Simulation summary

Within LDA, CsCaHClF [Pmmm, orthorhombic] (remark: doubtful: it includes the strain energy of another functional's geometry) is found to have an energy of mixing from CsCaHF2 and CsCaHCl2 in the P4/mmm structure of 52.14 meV/atom.